| Compound | Space group | System | Functional | Remark | Result |
|---|---|---|---|---|---|
| Sn7In2 | P-31m, #162 | - | MACE-MPA-0 (machine-learned potential) | - | VRH shear modulus G 6.43 GPa; aggregate Young's modulus Y (VRH) 18.38 GPa; c11 57.95 GPa; c12 38.60 GPa; c13 34.99 GPa; c33 61.91 GPa |
| MoPt2-type Pt2V | - | - | PBEsol+DMFT | - | calculated electronic band gap 0.00 eV |
| NiCaO2 | P4/mmm, #123 | pressure: 4 GPa | HSE06 | - | highest spin moment of any atom 0.001 Bohr magnetons |
| CTe2 | Pbcn | at 0.5 GPa | rSCAN | doubtful | effective mass of electrons 0.60 m_0 |
| SnGe4Se5 | C2/m | - | SevenNet-l3i5 (machine-learned potential) | - | B0 55 GPa |
| rock-salt ZnTe | Fm-3m, #225 | - | GW (G0W0 from PBEsol) | - | density of states within about 0.2 eV of the Fermi energy 0.475 states/eV per atom; ⟨vF⟩ 6.318 10⁵ m/s |
| TiWS4 | Cm, #8 | - | PET-OMat-S (machine-learned potential) | doubtful: it includes the strain energy of another functional's geometry | formation enthalpy -0.93 eV/atom |
| MnScGe | Pnma, #62 | - | SevenNet-l3i5 (machine-learned potential) | not the ground state | B0 77 GPa |
| Fe2MnB2 | P4/mbm | - | PBEsol | without LO-TO splitting | highest Γ-point phonon frequency 697 cm⁻¹ |
| V2BiRbO6 | I-42m, #121 | - | rSCAN | - | density of states within about 0.2 eV of the Fermi energy 0.318 states/eV per atom; DOS spin polarization near EF 99.99 %; highest spin moment of any atom 1.077 Bohr magnetons |
| CaAg2PbSSe3 | P1 | - | MS-PBEl | - | density of states within about 0.2 eV of the Fermi energy 0.447 states/eV per atom |
| MoN | P63/mmc, #194 | [1-100] axis strained by +2.4%, remaining dimensions unchanged | LDA | - | density of states within about 0.2 eV of the Fermi energy 0.412 states/eV per atom |